Calculations on the reaction CH2CHC(CCH)CHC* → CHCHC(CCH)CHC* + H* on Ru(10-15) with harmonic transition-state theory on RPBE//rev-vdW-DF2 yield a log10 of the rate constant of the forward reaction in s⁻¹ at 200 °C of 7.9, a log10 of the rate constant of the forward reaction in s⁻¹ at 300 °C of 8.8, a log10 of the rate constant of the forward reaction in s⁻¹ at 400 °C of 9.4 and a 300 °C reverse rate constant per site at unit coverages, log10(k/s⁻¹) of 7.5.